Computed values

## GeSi5 [#8], +2.4% biaxial strain in the (001) plane
GFN1-xTB (tight binding) results
calculated smallest direct gap: 0.466 eV

## Mn2PCl [P3m1], spins ferromagnetic
PBEsol results
density of states N(E) averaged over approximately EF ± 0.2 eV: 0.696 states/eV per atom
average Fermi velocity: 1.463 10⁵ m/s
electron spin polarization in an energy window around EF: -73.09 %
largest atomic spin magnetic moment: 3.682 μB

## Mg3Sb [#221]
LDA results
formation energy: -0.20 eV per atom

## ZrSiO4 [Cmmm], at 6 GPa
PBE results
lattice parameter a: 6.364 Å
unit-cell edge length b: 6.547 Å
c: 2.963 Å
mass per unit volume: 4.931 g cm⁻³
mean NN distance: 1.851 Å
expt.: ZrSiO4 (zircon, I41/amd) at ambient pressure: density = 4.68 g/cm³ (theoretical density)

## Zn3CaO4 [#156]
PBEsol results
atomic volume: 13.1 Å^3/atom

## VCo2NiSi2 [Pmc21], +1.6% biaxial strain in the (001) plane
PBE results
lattice parameter a: 3.645 Å
unit-cell edge length b: 6.878 Å
c: 5.723 Å
mass per unit volume: 6.565 g cm⁻³
mean NN distance: 2.318 Å
shortest Co–neighbor distance in the first coordination shell: 2.229 Å

## In2TeSe [#160]
PET-OMAD-S+D3(BJ) (machine-learned potential) results
remark: without LO-TO splitting
top zone-centre optical mode: 214 cm^-1

## ZrNiB [Pmmn]
PBE results
largest atomic spin magnetic moment: 0.000 μB

## InGaAs2 [P-4m2], on the lattice of InGaP2
PBE results
mean NN distance: 2.451 Å
average distance from the As site to its 4 nearest neighbors: 2.486 Å

## Mn2K2CsF9 [#190]
r²SCAN results
largest atomic spin magnetic moment: 3.770 μB

## MgCdTe2 [R3m], -1% biaxial strain in the (0001) plane
GLLB-SC results
orientationally averaged effective hole mass (harmonic average): 0.316 m_e

## TlGaPAs [P3m1], +2% uniaxial strain along [0001], other dimensions held
PBE results
remark: doubtful
density of states N(E) averaged over approximately EF ± 0.2 eV: 0.046 states/eV per atom